r²SCAN gives Ca₂Zn₄Ga₃Sn in P4̄m2 a CIELAB lightness of 80, a color coordinate a* of -1, a CIE b* of 0.00 and a colour coordinate C* (CIELAB) of 1.
r²SCAN gives CaHfRu₆B₄ in Pmmm a CIELAB lightness of 73, a color coordinate a* of 7, a CIE b* of 1 and a colour coordinate C* (CIELAB) of 7.
r²SCAN gives NbSi in P2₁2₁2₁ a CIELAB lightness of 77, a color coordinate a* of 1, a CIE b* of 3 and a colour coordinate C* (CIELAB) of 3.
r²SCAN gives Pd₇GaTe₂ in I4/mmm a CIELAB lightness of 82, a color coordinate a* of 3, a CIE b* of 7 and a colour coordinate C* (CIELAB) of 7.
r2SCAN+U predicts that BaLaNiO₄ in I4mm has a CIELAB lightness of 42, a color coordinate a* of 6, a CIE b* of -6 and a colour coordinate C* (CIELAB) of 8.
r²SCAN gives AgAuIn in I4mm a CIELAB lightness of 87, a color coordinate a* of 4, a CIE b* of 2 and a colour coordinate C* (CIELAB) of 4.
r²SCAN gives Cu₂PdSnS₄ in I4̄2m a CIELAB lightness of 53, a color coordinate a* of 10, a CIE b* of 1 and a colour coordinate C* (CIELAB) of 10.
r²SCAN predicts that YPd₄Ga₈ in I4/mmm has a CIELAB lightness of 82, a color coordinate a* of 0.00, a CIE b* of 4 and a colour coordinate C* (CIELAB) of 4.
r2SCAN+rVV10 predicts that AgSn₂Se₃S in R3̄m has a CIELAB lightness of 60, a color coordinate a* of -1, a CIE b* of -3 and a colour coordinate C* (CIELAB) of 4.
r²SCAN predicts that Na₂PdP in Cmcm has a CIELAB lightness of 59, a color coordinate a* of 10, a CIE b* of 4 and a colour coordinate C* (CIELAB) of 10.
r²SCAN gives ScNiRuZn in F4̄3m a CIELAB lightness of 77, a color coordinate a* of 5, a CIE b* of 3 and a colour coordinate C* (CIELAB) of 6.
r2SCAN+rVV10 predicts that In3Bi in P4/mmm has a CIELAB lightness of 91, a color coordinate a* of 1, a CIE b* of -1 and a colour coordinate C* (CIELAB) of 1.
r²SCAN gives Nb5Cr4Mn in P4/mmm a CIELAB lightness of 81, a color coordinate a* of -1, a CIE b* of -1 and a colour coordinate C* (CIELAB) of 2.
r²SCAN predicts that Fr₂TlF₄ in I4/mmm has a CIELAB lightness of 21, a color coordinate a* of 0.00, a CIE b* of -9 and a colour coordinate C* (CIELAB) of 9.
r²SCAN gives CaYNi₂P₂ in P3̄m1 a CIELAB lightness of 74, a color coordinate a* of -14, a CIE b* of 14 and a colour coordinate C* (CIELAB) of 19.
r2SCAN+U predicts that Sr₂CuRuO₆ in I4/m has a CIELAB lightness of 61, a color coordinate a* of -3, a CIE b* of 0.00 and a colour coordinate C* (CIELAB) of 3.